crystal; space group; case; theory; remark; result; measured
Ca4LaB3O10; Cm; at 10 GPa; RS-DDH; -; calculated band gap 7.86 eV; -
BaHfSb₂O₈; No. 164; -; r2SCAN+D3(BJ)-ATM; -; electron effective mass 0.44 m_e; -
YVO₄ (yttrium orthovanadate); No. 141; -; HSE06+BSE; -; "binding energy of the lowest direct exciton 1.063 eV; energy of the lowest bright exciton 4.075 eV; refractive index at 589 nm with excitons 2.101"; refractive index 1.97 (at 800 nm)
NaCaLuH6; P-6; at 10 GPa; HSE; -; volume 9.4 Å³/atom; -
InBiTa₂O₈; No. 2; (001)-plane biaxial strain: -1.6%; r²SCAN; -; lowest optical phonon at the zone centre (negative if imaginary) 55.76 cm⁻¹; -
Ag₂PbCl₄; No. 12; -; r²SCAN; without LO-TO splitting; highest zone-center phonon 226 cm-1; -
ZnPd₅As; No. 123; -; r²SCAN; -; density of states within about 0.2 eV of the Fermi level 0.361 states/eV per atom; -
Li₂Ba₂ZrSeS₄; No. 12; -; PET-OMat-S (machine-learned potential); -; volume 24.9 Å³/atom; -